Simulation summary

| crystal | symmetry | method | result |
|---|---|---|---|
| Au5Fe | Cmmm, No. 65 | WC | calculated band gap 0.00 eV |
| NbSnAsO6 | P312, No. 149 | DFT (PBEsol) | hole mass (harmonic mean over directions) 1.383 m_e |